Crystal & Space group & Functional & Result & measured \\
\hline
InAsSe & Pm & hybrid DFT (HSE06) & computed direct band gap 1.51 eV & - \\
pseudobrookite-type MgTi$_2$O$_5$ & - & hybrid DFT (HSE06) & computed direct band gap 4.54 eV & band gap = 3.4 eV (pseudobrookite) \\
calcium gallium phosphide Ca$_3$Ga$_2$P$_4$ & C2/c & r2SCAN+rVV10 & computed direct band gap 1.36 eV & - \\
thallium lanthanum oxide Tl$_3$LaO$_6$ & Ia$\bar{3}$ & hybrid DFT (HSE06) & computed direct band gap 1.33 eV; computed E$_{gap}$ with SO coupling 1.29 eV & - \\
sodium tin antimonide Na$_3$SnSb$_3$ & P2$_1$/c & r2SCAN+rVV10 & computed direct band gap 0.41 eV & - \\
cubic InN & - & hybrid DFT (HSE06) & computed direct band gap 0.50 eV; computed E$_{gap}$ with SO coupling 0.50 eV; crystallographic density D$_x$ 6.91 g/cm3; signed distance to the hull of all other phases (positive above) 90 meV per atom & band gap = 0.61 eV (zincblende, direct), density = 6.97 g/cm³ (cubic, X-ray) \\
double perovskite Ba2MnMoO6 & Fm-3m & r2SCAN+U & computed direct band gap 1.53 eV & - \\
calcium indium oxide CaIn$_2$O$_4$ & Fd$\bar{3}$m & hybrid DFT (HSE06) & computed direct band gap 3.56 eV; computed E$_{gap}$ with SO coupling 3.56 eV & CaIn2O4 (Pnma): band gap = 3.2 eV (powder, approximate, RuO2-loaded photocatalyst) \\
LaCuTeSe & P2$_1$/c & r2SCAN+rVV10 & computed direct band gap 0.67 eV & - \\
defect chalcopyrite CdGa$_2$Se$_4$ & - & hybrid DFT (HSE06) & computed direct band gap 2.44 eV & smallest direct gap = 2.5 eV (photoconductivity) \\
CuGa$_2$AsSe$_2$ & I$\bar{4}$m2 & HSE06+D3 & computed direct band gap 1.04 eV; computed E$_{gap}$ with SO coupling 0.95 eV; crystallographic density D$_x$ 5.61 g/cm3; signed distance to the hull of all other phases (positive above) 15 meV per atom & - \\
Zn$_4$(P$_2$S$_6$)$_3$ & C2/m & HSE06+D3 & computed direct band gap 2.82 eV; crystallographic density D$_x$ 2.82 g/cm3; signed distance to the hull of all other phases (positive above) -4 meV per atom & - \\
silver zinc indium sulfide Ag$_2$ZnIn$_2$S$_5$ & Cm & hybrid DFT (HSE06) & computed direct band gap 1.26 eV; computed E$_{gap}$ with SO coupling 1.26 eV; crystallographic density D$_x$ 4.70 g/cm3; signed distance to the hull of all other phases (positive above) 21 meV per atom & - \\
lead cadmium bromide Pb$_2$CdBr$_6$ & P$\bar{3}$ & hybrid DFT (HSE06) & computed direct band gap 3.98 eV & - \\
Lu$_6$In$_5$BO$_{18}$ & Cm & r2SCANh & computed direct band gap 2.83 eV; computed E$_{gap}$ with SO coupling 2.45 eV; crystallographic density D$_x$ 8.26 g/cm3; signed distance to the hull of all other phases (positive above) 122 meV per atom & - \\
strontium copper oxide SrCu$_2$O$_2$ & I4$_1$/amd & hybrid DFT (HSE06) & computed direct band gap 3.12 eV; computed E$_{gap}$ with SO coupling 3.08 eV & band gap = 3.2 eV (p-type), band gap = 3.3 eV (298 K) \\
galenobismutite (PbBi$_2$S$_4$) & - & r2SCAN+rVV10 & computed direct band gap 1.37 eV & - \\
magnesium vanadium oxide MgVO$_3$ & Cmcm & hybrid DFT (HSE06) & computed direct band gap 4.14 eV & - \\
Ag2CdSnSe3S & P1 & hybrid DFT (HSE06) & computed direct band gap 1.04 eV; computed E$_{gap}$ with SO coupling 0.99 eV & - \\
Ag$_2$CdGeTe$_3$Se & P1 & hybrid DFT (HSE06) & computed direct band gap 0.87 eV; computed E$_{gap}$ with SO coupling 0.68 eV & - \\
SiTe & Cmc2$_1$ & hybrid DFT (HSE06) & computed direct band gap 1.07 eV; computed E$_{gap}$ with SO coupling 0.88 eV & SiTe (amorphous): optical gap = 1.24 eV (mobility edge to mobility edge transition, pump-probe reflectivity) \\
aluminum vanadium oxide Al$_4$V$_2$O$_9$ & P$\bar{3}$c1 & r2SCAN+U & computed direct band gap 1.12 eV & - \\
stannite-type Cu$_2$ZnSiTe$_4$ & - & hybrid DFT (HSE06) & computed direct band gap 1.11 eV & band gap = 1.47 eV (tetragonal) \\
InSbSe & Pm & hybrid DFT (HSE06) & computed direct band gap 1.67 eV & - \\